According to PBE, tetragonal Ba2ZrTiO6 (P4/mmm, #123) (ε_[001] = +2%, uniaxial) has a volume of 14.2 Å³ per atom. At the GFN1-xTB (tight binding) level, trigonal Ga3AlN4 (P3m1, #156) (under biaxial strain of +0.5% in the (10-10) plane) shows a volume of 12.9 Å³ per atom.